{"formula": "short-circuited Pd(111)/ZrO2(111)/Pd(111) capacitor with the film in the ferroelectric Pca2_1 phase", "case": "6 cation planes thick, fcc Pd strained to fit the film, abrupt single-domain model, polarization counted from cubic fluorite, at the interface that the polarization points toward", "xc": "r2SCAN+rVV10", "remark": "not checked against measurements", "interfacial O–Pd contact density (O in the film, Pd in the electrode) [per nm²]": 6.6, "minimum O(film)–Pd(electrode) interatomic distance d_min [angstrom]": 2.06, "average O(film)–Pd(electrode) contact distance [angstrom]": 2.11, "interfacial Zr–Pd contact density (Zr in the film, Pd in the electrode) [per nm²]": 30.6, "minimum Zr(film)–Pd(electrode) interatomic distance d_min [angstrom]": 2.86, "average Zr(film)–Pd(electrode) contact distance [angstrom]": 3.32}
{"formula": "an extra Ru atom in amorphous GeSe", "case": "mean over cells' lowest sites", "xc": "PBEsol on r2SCAN geometries", "remark": "not checked against measurements; a learned potential made the glass; charge or spin leaves the guest in some cells; inside a band", "(4+/2+) level relative to the valence band maximum [eV]": -0.13}